Calculated properties

According to HSE06 on r²SCAN geometries, an H atom (of a hydroxyl; nearest O at 0.978 and 1.87 Å; its O has Zn at 2.08 Å (which has 4 O), Zn at 2.13 Å (5 O), Zn at 2.16 Å (5 O)) at interstitial H (charge -1; as a hydroxyl; nearest metals Zn at 2.3 Å, Zn at 2.4 Å, Zn at 2.8 Å, Zn at 2.8 Å and In at 2.8 Å) in amorphous mixed oxide of indium, gallium and zinc in the atomic proportions 5:1:6 (remark: such values missed their lab check, which had only other elements; a learned potential made the glass; it may ionize in a larger cell; metals trap two of the electrons, and in HSE06 such forms are almost never as stable as charge +1; includes a lasting rearrangement of the glass) has a ²H quadrupole coupling constant C_Q of 0.258 MHz and an asymmetry parameter of the nuclear quadrupole interaction of 0.04.
According to LAK on r²SCAN geometries, an H atom (neighbours In at 1.92 Å (which has 4 O), In at 2.02 Å (5 O); nearest O at 2.69 and 2.95 Å) at an O vacancy holding one H (charge +1; as H on metal; the missing O was bonded to 3 In and 1 Ga; nearest metals In at 2.1 Å, In at 2.4 Å, In at 2.5 Å, Ga at 3.2 Å and Ga at 3.4 Å) in amorphous In-Ga-O with In:Ga = 3:1 (remark: such values missed their lab check, which had only other elements; a learned potential made the glass; includes a lasting rearrangement of the glass; the sign means little, as η is near 1) has a ²H quadrupole coupling constant C_Q of -0.032 MHz and an asymmetry parameter of the nuclear quadrupole interaction of 0.89.
At the LAK on r²SCAN geometries level, an H atom (of a hydroxyl; nearest O at 0.976 and 2.03 Å; its O has Ga at 2.04 Å (which has 5 O), In at 2.26 Å (5 O), In at 2.42 Å (6 O)) at interstitial H (charge +1; as a hydroxyl; nearest metals Ga at 2.5 Å, In at 2.8 Å, In at 2.9 Å, In at 3.0 Å and In at 3.0 Å) in amorphous InGaZnO4 of low density (4.75 g/cm³) (remark: such values missed their lab check, which had only other elements; a learned potential made the glass; includes a lasting rearrangement of the glass) shows a ²H quadrupole coupling constant C_Q of 0.262 MHz and an asymmetry parameter of the nuclear quadrupole interaction of 0.04.
According to HSE06 on r²SCAN geometries, an H atom (of a hydroxyl; nearest O at 0.986 and 1.89 Å; its O has Ga at 1.98 Å (which has 5 O), In at 2.32 Å (5 O), In at 2.34 Å (5 O)) at interstitial H (charge +1; as a hydroxyl; nearest metals Ga at 2.4 Å, In at 2.7 Å, In at 2.8 Å, Ga at 2.9 Å and Zn at 3.0 Å) in amorphous mixed oxide of indium, gallium and zinc in the atomic proportions 2:1:1 (remark: such values missed their lab check, which had only other elements; a learned potential made the glass) has a ²H quadrupole coupling constant C_Q of 0.234 MHz and an asymmetry parameter of the nuclear quadrupole interaction of 0.06.
At the LAK on r²SCAN geometries level, an H atom (neighbours Zn at 1.64 Å (which has 3 O), In at 1.95 Å (5 O); nearest O at 2.35 and 2.77 Å) at an O vacancy holding one H (charge -1; as H on metal; the missing O was bonded to 3 In and 1 Zn; nearest metals Ga at 1.7 Å, In at 1.7 Å, In at 2.5 Å, In at 2.9 Å and Zn at 3.2 Å) in amorphous mixed oxide of indium, gallium and zinc in the atomic proportions 4:1:1 (remark: such values missed their lab check, which had only other elements; a learned potential made the glass; metals trap two of the electrons, and in HSE06 such forms are almost never as stable as charge +1) shows a ²H quadrupole coupling constant C_Q of 0.069 MHz and an asymmetry parameter of the nuclear quadrupole interaction of 0.18.
According to LAK on r²SCAN geometries, an H atom (neighbours Zn at 1.61 Å (which has 3 O), Ga at 1.73 Å (4 O); nearest O at 2.61 and 2.68 Å) at an O vacancy holding one H (charge -1; as H on metal; the missing O was bonded to 1 In, 1 Ga and 2 Zn; nearest metals Zn at 2.1 Å, In at 2.3 Å, Zn at 2.3 Å, Ga at 2.5 Å and Ga at 3.4 Å) in amorphous mixed oxide of indium, gallium and zinc in the atomic proportions 1:1:2 (remark: such values missed their lab check, which had only other elements; a learned potential made the glass; metals trap two of the electrons, and in HSE06 such forms are almost never as stable as charge +1; includes a lasting rearrangement of the glass) has a ²H quadrupole coupling constant C_Q of 0.082 MHz and an asymmetry parameter of the nuclear quadrupole interaction of 0.27.
According to LAK on r²SCAN geometries, an H atom (of a hydroxyl; nearest O at 0.982 and 1.80 Å; its O has Zn at 2.02 Å (which has 4 O), Zn at 2.13 Å (5 O), In at 2.24 Å (6 O)) at interstitial H (charge +1; as a hydroxyl; nearest metals Zn at 2.3 Å, In at 2.6 Å, In at 2.6 Å, Zn at 2.6 Å and In at 2.9 Å) in amorphous In-Zn-O with In:Zn = 2:1 (remark: such values missed their lab check, which had only other elements; a learned potential made the glass) has a ²H quadrupole coupling constant C_Q of 0.240 MHz and an asymmetry parameter of the nuclear quadrupole interaction of 0.05.
According to LAK on r²SCAN geometries, an H atom (neighbours Zn at 1.81 Å (which has 4 O), In at 1.89 Å (4 O); nearest O at 2.38 and 2.52 Å) at interstitial H (charge -1; as H on metal; nearest metals Zn at 1.8 Å, In at 1.9 Å, Ga at 2.9 Å, Zn at 3.1 Å and In at 3.1 Å) in amorphous mixed oxide of indium, gallium and zinc in the atomic proportions 3:2:1 (remark: such values missed their lab check, which had only other elements; a learned potential made the glass; usually not the lowest form at this charge) has a ²H quadrupole coupling constant C_Q of 0.064 MHz and an asymmetry parameter of the nuclear quadrupole interaction of 0.03.
At the LAK on r²SCAN geometries level, an H atom (neighbours Ga at 1.62 Å (which has 4 O), Zn at 1.69 Å (2 O); nearest O at 2.42 and 2.52 Å) at an O vacancy holding two H (charge 0; as two H on metals; the missing O was bonded to 1 Ga and 3 Zn; nearest metals Zn at 1.6 Å, Ga at 1.9 Å, Zn at 1.9 Å, Zn at 3.0 Å and Zn at 3.2 Å) in amorphous Ga-Zn oxide (Ga:Zn = 1:2) (remark: such values missed their lab check, which had only other elements; a learned potential made the glass) shows a ²H quadrupole coupling constant C_Q of 0.103 MHz and an asymmetry parameter of the nuclear quadrupole interaction of 0.10.
At the r2SCAN level, an H atom (neighbours Ga at 1.72 Å (which has 3 O), Zn at 1.77 Å (3 O); nearest O at 2.84 and 2.98 Å) at an O vacancy holding one H (charge +1; as H on metal; the missing O was bonded to 2 Ga and 1 Zn; nearest metals Ga at 1.9 Å, Zn at 1.9 Å, Ga at 2.4 Å, Ga at 3.7 Å and Zn at 3.9 Å) in amorphous mixed oxide of indium, gallium and zinc in the atomic proportions 1:3:2 (remark: such values missed their lab check, which had only other elements; a learned potential made the glass) shows a ²H quadrupole coupling constant C_Q of 0.062 MHz and an asymmetry parameter of the nuclear quadrupole interaction of 0.33.
According to r2SCAN, an H atom (neighbours Ga at 1.61 Å (which has 4 O), Zn at 1.74 Å (3 O); nearest O at 2.45 and 2.54 Å) at interstitial H (charge -1; as H on metal; nearest metals Ga at 1.6 Å, Zn at 1.7 Å, Ga at 2.5 Å, Ga at 3.0 Å and In at 3.0 Å) in amorphous In-Ga-Zn oxide (In:Ga:Zn = 2:3:1) (remark: such values missed their lab check, which had only other elements; a learned potential made the glass; usually not the lowest form at this charge; includes a lasting rearrangement of the glass) has a ²H quadrupole coupling constant C_Q of 0.089 MHz and an asymmetry parameter of the nuclear quadrupole interaction of 0.07.
At the LAK on r²SCAN geometries level, an H atom (of a hydroxyl; nearest O at 0.988 and 1.91 Å; its O has Ga at 1.99 Å (which has 4 O), In at 2.24 Å (6 O), In at 2.25 Å (6 O)) at interstitial H (charge +1; as a hydroxyl; nearest metals In at 2.6 Å, Ga at 2.6 Å, In at 2.7 Å, Ga at 2.7 Å and Ga at 3.0 Å) in amorphous In-Ga-Zn oxide (In:Ga:Zn = 2:2:1) (remark: such values missed their lab check, which had only other elements; a learned potential made the glass) shows a ²H quadrupole coupling constant C_Q of 0.230 MHz and an asymmetry parameter of the nuclear quadrupole interaction of 0.05.
According to r2SCAN, an H atom (neighbours Zn at 1.72 Å (which has 3 O), Zn at 1.75 Å (3 O), Zn at 2.00 Å (2 O); nearest O at 2.49 and 2.79 Å) at an O vacancy holding one H (charge -1; as H on metal; the missing O was bonded to 4 Zn; nearest metals Zn at 1.4 Å, Zn at 1.6 Å, Zn at 1.8 Å, Zn at 2.2 Å and Zn at 3.6 Å) in amorphous Ga-Zn-O with Ga:Zn = 1:5 (remark: such values missed their lab check, which had only other elements; a learned potential made the glass; metals trap two of the electrons, and in HSE06 such forms are almost never as stable as charge +1) has a ²H quadrupole coupling constant C_Q of -0.038 MHz and an asymmetry parameter of the nuclear quadrupole interaction of 0.14.
According to HSE06 on r²SCAN geometries, an H atom (neighbours Ga at 1.58 Å (which has 3 O), Ga at 1.97 Å (5 O); nearest O at 2.42 and 2.56 Å) at interstitial H (charge -1; as H on metal; nearest metals Ga at 1.6 Å, Ga at 2.0 Å, Zn at 2.6 Å, Zn at 3.1 Å and In at 3.3 Å) in amorphous mixed oxide of indium, gallium and zinc in the atomic proportions 2:1:3 (remark: such values missed their lab check, which had only other elements; a learned potential made the glass; usually not the lowest form at this charge) has a ²H quadrupole coupling constant C_Q of 0.093 MHz and an asymmetry parameter of the nuclear quadrupole interaction of 0.04.
According to LAK on r²SCAN geometries, an H atom (of a hydroxyl; nearest O at 0.973 and 2.15 Å; its O has In at 2.23 Å (which has 6 O), In at 2.26 Å (6 O), In at 2.29 Å (6 O)) at interstitial H (charge -1; as a hydroxyl; nearest metals In at 2.7 Å, In at 2.9 Å, In at 2.9 Å, In at 3.0 Å and In at 3.2 Å) in non-crystalline In2O3 (remark: such values missed their lab check, which had only other elements; a learned potential made the glass; the structure isn't a minimum in HSE06; it may ionize in a larger cell; metals trap two of the electrons, and in HSE06 such forms are almost never as stable as charge +1; includes a lasting rearrangement of the glass) has a ²H quadrupole coupling constant C_Q of 0.278 MHz and an asymmetry parameter of the nuclear quadrupole interaction of 0.04.
According to HSE06 on r²SCAN geometries, an H atom (neighbours Ga at 1.58 Å (which has 3 O), Ga at 1.94 Å (4 O); nearest O at 2.46 and 2.49 Å; H at 2.20 Å) at an O vacancy holding two H (charge 0; as two H on metals; the missing O was bonded to 3 Ga; nearest metals Ga at 1.9 Å, Ga at 2.0 Å, Ga at 2.4 Å, Ga at 3.3 Å and Ga at 3.4 Å) in amorphous Ga-Zn-O with Ga:Zn = 2:1 (remark: such values missed their lab check, which had only other elements; a learned potential made the glass) has a ²H quadrupole coupling constant C_Q of 0.099 MHz and an asymmetry parameter of the nuclear quadrupole interaction of 0.04.
At the r2SCAN level, an H atom (neighbours Zn at 1.80 Å (which has 5 O), In at 1.90 Å (4 O); nearest O at 2.68 and 2.69 Å) at an O vacancy holding one H (charge +1; as H on metal; the missing O was bonded to 2 In and 2 Zn; nearest metals Zn at 1.8 Å, In at 2.1 Å, In at 2.5 Å, Zn at 2.6 Å and In at 3.1 Å) in amorphous In-Ga-Zn oxide (In:Ga:Zn = 3:1:2) (remark: such values missed their lab check, which had only other elements; a learned potential made the glass) shows a ²H quadrupole coupling constant C_Q of 0.061 MHz and an asymmetry parameter of the nuclear quadrupole interaction of 0.08.
According to HSE06 on r²SCAN geometries, an H atom (neighbours In at 1.86 Å (which has 5 O), In at 2.13 Å (5 O); nearest O at 2.65 and 2.73 Å) at an O vacancy holding two H (charge 0; as two H on metals; the missing O was bonded to 4 In; nearest metals In at 2.1 Å, In at 2.2 Å, In at 2.6 Å, In at 2.6 Å and In at 3.5 Å) in amorphous In-Ga-O with In:Ga = 2:1 (remark: such values missed their lab check, which had only other elements; a learned potential made the glass) has a ²H quadrupole coupling constant C_Q of 0.037 MHz and an asymmetry parameter of the nuclear quadrupole interaction of 0.62.
According to r2SCAN, an H atom (neighbours Ga at 1.68 Å (which has 4 O), Zn at 1.79 Å (3 O); nearest O at 2.45 and 2.63 Å; H at 2.29 Å) at an O vacancy holding two H (charge 0; as two H on metals; the missing O was bonded to 2 Ga and 2 Zn; nearest metals Zn at 1.8 Å, Ga at 2.0 Å, Ga at 2.1 Å, Zn at 2.3 Å and Ga at 3.3 Å) in amorphous Ga-Zn-O with Ga:Zn = 5:1 (remark: such values missed their lab check, which had only other elements; a learned potential made the glass) has a ²H quadrupole coupling constant C_Q of 0.072 MHz and an asymmetry parameter of the nuclear quadrupole interaction of 0.10.
At the LAK on r²SCAN geometries level, an H atom (of a hydroxyl; nearest O at 1.015 and 1.51 Å; its O has Zn at 2.06 Å (which has 5 O), In at 2.17 Å (6 O), In at 2.39 Å (5 O)) at interstitial H (charge -1; as a hydroxyl; nearest metals Zn at 2.4 Å, In at 2.6 Å, In at 2.7 Å, In at 2.7 Å and In at 2.8 Å) in amorphous mixed oxide of indium, gallium and zinc in the atomic proportions 5:1:3 (remark: such values missed their lab check, which had only other elements; a learned potential made the glass; it may ionize in a larger cell; metals trap two of the electrons, and in HSE06 such forms are almost never as stable as charge +1) shows a ²H quadrupole coupling constant C_Q of 0.150 MHz and an asymmetry parameter of the nuclear quadrupole interaction of 0.02.
According to LAK on r²SCAN geometries, an H atom (neighbours Ga at 1.57 Å (which has 3 O), Ga at 2.02 Å (4 O); nearest O at 2.21 and 2.50 Å) at an O vacancy holding one H (charge -1; as H on metal; the missing O was bonded to 3 Ga; nearest metals Ga at 1.8 Å, Ga at 1.9 Å, Ga at 2.3 Å, Zn at 3.1 Å and Zn at 3.2 Å) in amorphous Ga-Zn-O with Ga:Zn = 1:1 (remark: such values missed their lab check, which had only other elements; a learned potential made the glass; metals trap two of the electrons, and in HSE06 such forms are almost never as stable as charge +1) has a ²H quadrupole coupling constant C_Q of 0.093 MHz and an asymmetry parameter of the nuclear quadrupole interaction of 0.12.
According to r2SCAN, an H atom (of a hydroxyl; nearest O at 0.983 and 2.01 Å; its O has Zn at 2.00 Å (which has 4 O), Zn at 2.07 Å (4 O), In at 2.22 Å (5 O)) at an O vacancy holding two H (charge +2; as one H on metal and a hydroxyl; the missing O was bonded to 1 In and 3 Zn; nearest metals Zn at 1.9 Å, Zn at 2.2 Å, In at 2.3 Å, Zn at 2.8 Å and Zn at 3.1 Å) in amorphous In-Zn oxide (In:Zn = 1:5) (remark: such values missed their lab check, which had only other elements; a learned potential made the glass) has a ²H quadrupole coupling constant C_Q of 0.241 MHz and an asymmetry parameter of the nuclear quadrupole interaction of 0.05.
According to LAK on r²SCAN geometries, an H atom (neighbours Ga at 1.53 Å (which has 3 O); nearest O at 2.38 and 2.65 Å) at interstitial H (charge -1; as H on metal; nearest metals Ga at 1.5 Å, Ga at 2.8 Å, Ga at 3.1 Å, Ga at 3.3 Å and In at 3.4 Å) in amorphous In-Ga oxide (In:Ga = 1:5) (remark: such values missed their lab check, which had only other elements; a learned potential made the glass; usually not the lowest form at this charge) has a ²H quadrupole coupling constant C_Q of 0.085 MHz and an asymmetry parameter of the nuclear quadrupole interaction of 0.05.
According to LAK on r²SCAN geometries, an H atom (neighbours Zn at 1.60 Å (which has 3 O), Zn at 1.73 Å (4 O); nearest O at 2.62 and 2.72 Å) at interstitial H (charge -1; as H on metal; nearest metals Zn at 1.6 Å, Zn at 1.7 Å, Zn at 2.9 Å, Ga at 3.2 Å and In at 3.5 Å) in amorphous mixed oxide of indium, gallium and zinc in the atomic proportions 1:1:4 (remark: such values missed their lab check, which had only other elements; a learned potential made the glass; usually not the lowest form at this charge; includes a lasting rearrangement of the glass) has a ²H quadrupole coupling constant C_Q of 0.063 MHz and an asymmetry parameter of the nuclear quadrupole interaction of 0.54.
According to LAK on r²SCAN geometries, an H atom (neighbours Zn at 1.57 Å (which has 3 O), In at 2.09 Å (6 O); nearest O at 2.26 and 2.45 Å) at an O vacancy holding one H (charge -1; as H on metal; the missing O was bonded to 1 In and 3 Zn; nearest metals In at 1.4 Å, Zn at 1.8 Å, Zn at 2.1 Å, Zn at 2.7 Å and Zn at 3.3 Å) in amorphous In-Zn-O with In:Zn = 1:3 (remark: such values missed their lab check, which had only other elements; a learned potential made the glass; it may ionize in a larger cell; metals trap two of the electrons, and in HSE06 such forms are almost never as stable as charge +1) has a ²H quadrupole coupling constant C_Q of 0.067 MHz and an asymmetry parameter of the nuclear quadrupole interaction of 0.32.
At the HSE06 on r²SCAN geometries level, an H atom (of a hydroxyl; nearest O at 1.003 and 1.57 Å; its O has Ga at 1.85 Å (which has 4 O), In at 2.11 Å (6 O)) at interstitial H (charge +1; as a hydroxyl; nearest metals Ga at 2.5 Å, Ga at 2.5 Å, In at 2.6 Å, Ga at 2.9 Å and Ga at 3.3 Å) in amorphous mixed oxide of indium, gallium and zinc in the atomic proportions 1:2:1 (remark: such values missed their lab check, which had only other elements; a learned potential made the glass) shows a ²H quadrupole coupling constant C_Q of 0.183 MHz and an asymmetry parameter of the nuclear quadrupole interaction of 0.07.
According to r2SCAN, an H atom (neighbours Zn at 1.61 Å (which has 3 O), Zn at 1.91 Å (4 O); nearest O at 2.67 and 2.73 Å) at an O vacancy holding two H (charge 0; as two H on metals; the missing O was bonded to 2 In and 1 Zn; nearest metals Zn at 1.9 Å, In at 2.0 Å, In at 2.1 Å, In at 3.1 Å and In at 3.4 Å) in amorphous In-Zn oxide (In:Zn = 1:1) (remark: such values missed their lab check, which had only other elements; a learned potential made the glass; includes a lasting rearrangement of the glass) has a ²H quadrupole coupling constant C_Q of 0.051 MHz and an asymmetry parameter of the nuclear quadrupole interaction of 0.51.
According to LAK on r²SCAN geometries, an H atom (of a hydroxyl; nearest O at 0.978 and 1.67 Å; its O has Ga at 1.78 Å (which has 4 O)) at interstitial H (charge -1; as a hydroxyl; nearest metals Ga at 2.4 Å, Ga at 2.7 Å, Ga at 2.8 Å, Ga at 2.9 Å and Ga at 3.1 Å) in non-crystalline Ga2O3 (remark: such values missed their lab check, which had only other elements; a learned potential made the glass; metals trap two of the electrons, and in HSE06 such forms are almost never as stable as charge +1) has a ²H quadrupole coupling constant C_Q of 0.242 MHz and an asymmetry parameter of the nuclear quadrupole interaction of 0.06.
According to LAK on r²SCAN geometries, an H atom (of a hydroxyl; nearest O at 0.976 and 2.22 Å; its O has In at 2.13 Å (which has 5 O), Zn at 2.16 Å (4 O), In at 2.22 Å (5 O)) at interstitial H (charge +1; as a hydroxyl; nearest metals In at 2.6 Å, In at 2.7 Å, Zn at 2.9 Å, In at 3.2 Å and In at 3.3 Å) in amorphous mixed oxide of indium, gallium and zinc in the atomic proportions 4:2:3 (remark: such values missed their lab check, which had only other elements; a learned potential made the glass) has a ²H quadrupole coupling constant C_Q of 0.268 MHz and an asymmetry parameter of the nuclear quadrupole interaction of 0.03.
According to HSE06 on r²SCAN geometries, an H atom (neighbours Ga at 1.69 Å (which has 4 O), In at 2.05 Å (5 O); nearest O at 2.56 and 2.75 Å) at an O vacancy holding one H (charge +1; as H on metal; the missing O was bonded to 3 In and 1 Ga; nearest metals Ga at 1.8 Å, In at 2.3 Å, In at 2.4 Å, Ga at 3.2 Å and In at 3.3 Å) in amorphous In-Ga-O with In:Ga = 1:1 (remark: such values missed their lab check, which had only other elements; a learned potential made the glass) has a ²H quadrupole coupling constant C_Q of 0.060 MHz and an asymmetry parameter of the nuclear quadrupole interaction of 0.23.
At the LAK on r²SCAN geometries level, an H atom (neighbours Ga at 1.66 Å (which has 3 O), In at 1.97 Å (5 O); nearest O at 2.61 and 2.69 Å) at an O vacancy holding one H (charge +1; as H on metal; the missing O was bonded to 2 In and 1 Ga; nearest metals Ga at 1.9 Å, In at 2.2 Å, In at 2.4 Å, Ga at 3.0 Å and Ga at 3.4 Å) in amorphous In-Ga-O with In:Ga = 1:2 (remark: such values missed their lab check, which had only other elements; a learned potential made the glass) shows a ²H quadrupole coupling constant C_Q of 0.071 MHz and an asymmetry parameter of the nuclear quadrupole interaction of 0.25.
According to HSE06 on r²SCAN geometries, an H atom (of a hydroxyl; nearest O at 0.971 and 2.29 Å; its O has In at 2.23 Å (which has 6 O), In at 2.35 Å (6 O), In at 2.41 Å (6 O)) at interstitial H (charge +1; as a hydroxyl; nearest metals In at 2.5 Å, In at 2.6 Å, In at 2.6 Å, In at 2.9 Å and In at 3.1 Å) in amorphous mixed oxide of indium, gallium and zinc in the atomic proportions 10:1:1 (remark: such values missed their lab check, which had only other elements; a learned potential made the glass) has a ²H quadrupole coupling constant C_Q of 0.284 MHz and an asymmetry parameter of the nuclear quadrupole interaction of 0.04.